Relaxed structures from a DFT study of SiH3 adsorbed on Ru(0001) precovered with 5.9 Cl per nm²

They can include metastable forms and reference structures, such as a clean host or a free molecule. Learned potentials proposed many of the starting structures, and made any amorphous part.

A slab (Cl6H3Ru64Si), relaxed in rev-vdW-DF2 with the first 32 atoms held:
74
Lattice="10.8425 0 0 -5.4212 9.3898 0 0 0 22.5" pbc="T T F"
Ru 0 1.565 6
Ru 2.711 1.565 6
Ru 5.421 1.565 6
Ru 8.132 1.565 6
Ru -1.355 3.912 6
Ru 1.355 3.912 6
Ru 4.066 3.912 6
Ru 6.777 3.912 6
Ru -2.711 6.26 6
Ru 0 6.26 6
Ru 2.711 6.26 6
Ru 5.421 6.26 6
Ru -4.066 8.607 6
Ru -1.355 8.607 6
Ru 1.355 8.607 6
Ru 4.066 8.607 6
Ru 1.355 0.783 8.138
Ru 4.066 0.783 8.138
Ru 6.777 0.783 8.138
Ru 9.487 0.783 8.138
Ru 0 3.13 8.138
Ru 2.711 3.13 8.138
Ru 5.421 3.13 8.138
Ru 8.132 3.13 8.138
Ru -1.355 5.477 8.138
Ru 1.355 5.477 8.138
Ru 4.066 5.477 8.138
Ru 6.777 5.477 8.138
Ru -2.711 7.825 8.138
Ru 0 7.825 8.138
Ru 2.711 7.825 8.138
Ru 5.421 7.825 8.138
Ru 0.017 1.556 10.262
Ru 2.703 1.567 10.273
Ru 5.431 1.561 10.258
Ru 8.14 1.562 10.27
Ru -1.344 3.909 10.265
Ru 1.363 3.899 10.279
Ru 4.07 3.913 10.276
Ru 6.768 3.918 10.27
Ru -2.706 6.256 10.266
Ru 0.001 6.258 10.269
Ru 2.726 6.259 10.274
Ru 5.42 6.267 10.285
Ru -4.079 8.607 10.279
Ru -1.346 8.6 10.253
Ru 1.363 8.607 10.267
Ru 4.085 8.607 10.286
Ru 4.069 0.764 12.293
Ru 6.756 0.811 12.323
Ru 5.426 3.082 12.319
Ru 2.736 3.16 12.341
Ru 8.134 3.159 12.298
Ru 4.071 5.432 12.342
Ru -1.382 5.472 12.322
Ru 1.343 5.497 12.313
Ru 6.792 5.478 12.315
Ru -2.693 7.836 12.301
Ru 0.016 7.818 12.314
Ru 2.689 7.828 12.323
Ru 1.415 0.748 12.443
Ru 9.422 0.758 12.378
Ru 0.004 3.199 12.379
Ru 5.402 7.792 12.373
H 9.154 0.799 14.055
Si -0.061 1.592 14.111
H -0.082 3.392 14.068
Cl -2.709 4.829 14.284
Cl 1.273 7.16 14.277
Cl -2.577 9.303 14.262
Cl 6.132 1.925 14.385
Cl 3.265 4.278 14.401
Cl 5.24 7.421 14.664
H 0.081 1.504 15.59

A slab (Cl6H3Ru64Si), relaxed in rev-vdW-DF2 with the first 32 atoms held:
74
Lattice="10.8425 0 0 -5.4212 9.3898 0 0 0 22.5" pbc="T T F"
Ru 0 1.565 6
Ru 2.711 1.565 6
Ru 5.421 1.565 6
Ru 8.132 1.565 6
Ru -1.355 3.912 6
Ru 1.355 3.912 6
Ru 4.066 3.912 6
Ru 6.777 3.912 6
Ru -2.711 6.26 6
Ru 0 6.26 6
Ru 2.711 6.26 6
Ru 5.421 6.26 6
Ru -4.066 8.607 6
Ru -1.355 8.607 6
Ru 1.355 8.607 6
Ru 4.066 8.607 6
Ru 1.355 0.783 8.138
Ru 4.066 0.783 8.138
Ru 6.777 0.783 8.138
Ru 9.487 0.783 8.138
Ru 0 3.13 8.138
Ru 2.711 3.13 8.138
Ru 5.421 3.13 8.138
Ru 8.132 3.13 8.138
Ru -1.355 5.477 8.138
Ru 1.355 5.477 8.138
Ru 4.066 5.477 8.138
Ru 6.777 5.477 8.138
Ru -2.711 7.825 8.138
Ru 0 7.825 8.138
Ru 2.711 7.825 8.138
Ru 5.421 7.825 8.138
Ru 0.02 1.552 10.26
Ru 2.689 1.563 10.296
Ru 5.435 1.571 10.267
Ru 8.145 1.569 10.27
Ru -1.359 3.903 10.26
Ru 1.371 3.904 10.271
Ru 4.066 3.905 10.265
Ru 6.774 3.909 10.267
Ru -2.708 6.253 10.271
Ru 0.007 6.259 10.268
Ru 2.706 6.254 10.269
Ru 5.43 6.26 10.266
Ru -4.063 8.614 10.276
Ru -1.345 8.597 10.271
Ru 1.361 8.614 10.268
Ru 4.079 8.616 10.265
Ru 4.103 0.778 12.294
Ru 6.77 0.788 12.315
Ru 2.743 3.149 12.347
Ru 0.006 3.184 12.345
Ru 5.38 3.151 12.325
Ru 8.093 3.163 12.327
Ru -1.332 5.484 12.318
Ru 1.342 5.479 12.324
Ru 4.064 5.491 12.306
Ru 6.795 5.453 12.319
Ru -2.729 7.824 12.315
Ru 0.024 7.82 12.343
Ru 2.739 7.819 12.307
Ru 5.395 7.805 12.317
Ru 9.426 0.761 12.377
Ru 1.416 0.719 12.494
H -0.182 3.367 14.035
H 9.142 0.837 14.052
Si -0.069 1.628 14.113
Cl 5.552 0.226 14.312
Cl 0.122 6.148 14.32
Cl 4.041 7.077 14.281
Cl 4.029 3.342 14.391
Cl 7.647 4.46 14.369
Cl -3.221 8.832 14.429
H 0.04 1.556 15.598

A slab (Cl6H3Ru64Si), relaxed in rev-vdW-DF2 with the first 32 atoms held:
74
Lattice="10.8425 0 0 -5.4212 9.3898 0 0 0 22.5" pbc="T T F"
Ru 0 1.565 6
Ru 2.711 1.565 6
Ru 5.421 1.565 6
Ru 8.132 1.565 6
Ru -1.355 3.912 6
Ru 1.355 3.912 6
Ru 4.066 3.912 6
Ru 6.777 3.912 6
Ru -2.711 6.26 6
Ru 0 6.26 6
Ru 2.711 6.26 6
Ru 5.421 6.26 6
Ru -4.066 8.607 6
Ru -1.355 8.607 6
Ru 1.355 8.607 6
Ru 4.066 8.607 6
Ru 1.355 0.783 8.138
Ru 4.066 0.783 8.138
Ru 6.777 0.783 8.138
Ru 9.487 0.783 8.138
Ru 0 3.13 8.138
Ru 2.711 3.13 8.138
Ru 5.421 3.13 8.138
Ru 8.132 3.13 8.138
Ru -1.355 5.477 8.138
Ru 1.355 5.477 8.138
Ru 4.066 5.477 8.138
Ru 6.777 5.477 8.138
Ru -2.711 7.825 8.138
Ru 0 7.825 8.138
Ru 2.711 7.825 8.138
Ru 5.421 7.825 8.138
Ru 0.007 1.551 10.28
Ru 2.715 1.565 10.276
Ru 5.413 1.57 10.27
Ru 8.143 1.561 10.265
Ru -1.354 3.91 10.269
Ru 1.37 3.912 10.274
Ru 4.065 3.92 10.285
Ru 6.781 3.909 10.266
Ru -2.702 6.252 10.252
Ru 0.007 6.26 10.267
Ru 2.729 6.26 10.286
Ru 5.408 6.26 10.278
Ru -4.074 8.61 10.274
Ru -1.346 8.604 10.258
Ru 1.363 8.605 10.27
Ru 4.082 8.598 10.261
Ru 4.071 0.735 12.319
Ru 1.381 0.814 12.341
Ru 6.779 0.812 12.299
Ru -0.012 3.15 12.314
Ru 2.715 3.085 12.342
Ru 5.437 3.131 12.315
Ru 8.105 3.125 12.321
Ru -1.339 5.471 12.313
Ru 1.333 5.481 12.322
Ru 6.793 5.488 12.301
Ru -2.708 7.807 12.294
Ru -0.019 7.854 12.323
Ru 9.491 0.852 12.38
Ru 4.046 5.445 12.373
Ru 2.646 7.8 12.377
Ru 5.48 7.79 12.442
H 9.412 1.047 14.067
H 2.38 7.836 14.056
Si 4.005 8.634 14.11
Cl 6.779 2.487 14.284
Cl -0.083 4.819 14.277
Cl -3.935 6.955 14.261
Cl 1.904 1.937 14.401
Cl -0.643 8.97 14.385
Cl 3.895 5.078 14.664
H 4.151 8.543 15.589
